DFT results

| Crystal | Case | Theory | Shortest Ag–Rh interatomic distance [angstrom] | Bader-analysis charge state of the silver solute (negative = electrons gained) [e] | Solute-induced expansion normal to the boundary (relative to the clean boundary) [angstrom] |
|---|---|---|---|---|---|
| Ag solutes at the symmetric Σ11 (113)[1$\bar{1}$0] tilt boundary in fcc Rh | solute in place of Rh, solute density per area 2.78 nm⁻² | r2SCAN | 2.73 | 0.06 | 0.06 |